First-principles data

formula & symmetry & system & functional & remark & isotropic ¹⁷⁷Hf hyperfine coupling a [MHz] & axial ¹⁷⁷Hf hyperfine coupling b (A∥ = a + 2b) [MHz] \\
\hline
orthorhombic HfO$_{2}$ & Pca2$_{1}$, No. 29 & F$_\text{O}$–Al$_\text{Hf}$ pair, charge +1, spin 1/2, on the O site with 3 Hf at a mean 2.10 Å, about C1 symmetry, nucleus: Hf with 7 O at 2.08 to 2.24 Å, 3.6 Å from the atom with the most spin & DD-PBE0 on HSE06 geometries & a lower, rearranged state exists; the electron may be partly the host's own; the isotropic part lacks core polarization & -9.26 & 0.28 \\
ordered Hf$_{0.5}$Zr$_{0.5}$O$_{2}$ & Pc, No. 7 & S$_\text{O}$, polar orthorhombic phase, Hf and Zr in alternate (001) planes, charge +3, spin 1/2, on the O site with 2 Hf and 1 Zr at a mean 2.11 Å, about C1 symmetry, nucleus: Hf with 7 O at 2.06 to 2.35 Å and 1 S at 2.97 Å, 2.97 Å from the atom with the most spin & hybrid DFT (HSE06) & this charge is never the stable one; the isotropic part lacks core polarization & 8.66 & 1.20 \\
hafnon (HfSiO$_{4}$) & - & P$_\text{Si}$–B$_\text{Si}$ pair, charge +1, spin 1/2, about Cs symmetry, nucleus: Hf with 8 O at 2.09 to 2.36 Å, 2.36 Å from the atom with the most spin & PBEsol on HSE06 geometries & the isotropic part lacks core polarization & -9.34 & -0.40 \\
wurtzite AlN & P6$_{3}$mc, No. 186 & Hf$_\text{Al}$–Be$_\text{Al}$ pair, charge -1, spin 1/2, about C1 symmetry, nucleus: Hf with 5 N at 2.00 to 2.74 Å, part of the defect and with the most spin & PBEsol on HSE06 geometries & hardly checked against measurements for such a metal; the orbital term is left out, and may be large; the isotropic part lacks core polarization & 96.0 & 15.9 \\